Formula & System & Functional & Remark & Result \\
\hline
oxidative reaction of H2SO5 with the Si–H bond of the silicon model cluster Si(SiH3)(OH)2–H in aqueous medium & 3 further explicit waters, etchant at 1 mol/L, its parts already together, multistep oxidation & LC-ωPBE-D3(BJ)/SMD//B3LYP-D4 & this method missed its lab check; the change with temperature is unreliable & base-10 logarithm of the per-bond Eyring rate in s⁻¹ at 80 °C and a pre-associated etchant concentration of 1 mol L⁻¹ -4.6; base-10 logarithm of the per-bond Eyring rate in s⁻¹ at 130 °C and a pre-associated etchant concentration of 1 mol L⁻¹ -3.6 \\
Si–Si oxidation by HO2⁻(aq) in silicon modeled as the Si(SiH3)(OH)2-SiH3 cluster & 2 further explicit waters, etchant at 1 mol/L, multistep oxidation & ωB97M-V/C-PCM//B3LYP-D4 & this method missed its lab check; the change with temperature is unreliable & log10 k (Eyring, per bond, k in s⁻¹, 80 °C, 1 M etchant) 9.6 \\
the aqueous cleavage of the Si-Si bond of Si(OH)3-SiH2PH2 (a cluster model of phosphorus-doped silicon) by HF2⁻ & 3 further explicit waters, etchant at 1 mol/L, associative path & DLPNO-CCSD(T)/CBS//B3LYP-D4 plus ωB97M-V/SMD solvation & this method missed its lab check; the change with temperature is unreliable & log10 k (Eyring, per bond, k in s⁻¹, 80 °C, 1 M etchant) 2.3 \\
aqueous HF + H3O⁺ attack breaking the Si-O bond of Si(CH2OH)(OH)2-OSiH3 (cluster model of a low-k dielectric film or a silane monolayer) & 3 further explicit waters, etchant at 1 mol/L, its parts already together, associative path & LC-ωPBE-D3(BJ)/SMD//B3LYP-D4 & this method missed its lab check; the change with temperature is unreliable & base-10 logarithm of the per-bond Eyring rate in s⁻¹ at 80 °C and a pre-associated etchant concentration of 1 mol L⁻¹ 3.8 \\
aqueous Ti–N bond cleavage by H2O2 (O–O bond intact) in the Ti(OH)3-NHTi(OH)3 cluster model of an oxidized titanium nitride surface & 3 further explicit waters, etchant at 1 mol/L, a path on which the metal first binds the new group & PBE0-D3(BJ)/SMD//B3LYP-D4 & this method missed its lab check; the change with temperature is unreliable; the metal has fewer neighbors than in many solids, so may react far more easily than its film; the metal may hold too few waters; ωB97M-V's barriers on metals are below measured ones; forms with a further bridge, which can be much lower, were left out & log10 k (Eyring, per bond, k in s⁻¹, 80 °C, 1 M etchant) 8.1 \\
the aqueous cleavage of the Ga-O bond of GaCl2(H2O)-OGa(OH)2(H2O) (a cluster model of Ga2O3) by acid hydrolysis with H3O⁺ & 3 further explicit waters, etchant at 1 mol/L, hydrolysis & PBE0-D3(BJ)/SMD//B3LYP-D4 & this method missed its lab check; the change with temperature is unreliable; the metal has fewer neighbors than in many solids, so may react far more easily than its film; the metal may hold too few waters; ωB97M-V's barriers on metals are below measured ones; forms with a further bridge, which can be much lower, were left out & log10 k (Eyring, per bond, k in s⁻¹, 80 °C, 1 M etchant) 7.8; log10 k (Eyring, per bond, k in s⁻¹, 160 °C, 1 M etchant) 6.7 \\
reaction of H3PO4 with Si(OH)3–OSi(OH)3 (model compound for SiO2) that cleaves the Si–O linkage in aqueous solution & 6 further explicit waters, etchant at 1 mol/L, associative path & ωB97M-V/C-PCM//B3LYP-D4 & this method missed its lab check; the change with temperature is unreliable & log10 k (Eyring, per bond, k in s⁻¹, 80 °C, 1 M etchant) 0.1; log10 k (Eyring, per bond, k in s⁻¹, 160 °C, 1 M etchant) 0.1 \\
water-induced Si-O bond cleavage of the Si(CH2CH2CF3)(OH)2-OSiH3 cluster (low-k film or silane monolayer model) in aqueous solution & 3 further explicit waters, in pure water, associative path & LC-ωPBE-D3(BJ)/SMD//B3LYP-D4 & this method missed its lab check; the change with temperature is unreliable & log10 of the per-bond transition state theory rate in s⁻¹ at 80 °C in pure H2O -4.3; log10 of the per-bond transition state theory rate in s⁻¹ at 160 °C in pure H2O -3.1 \\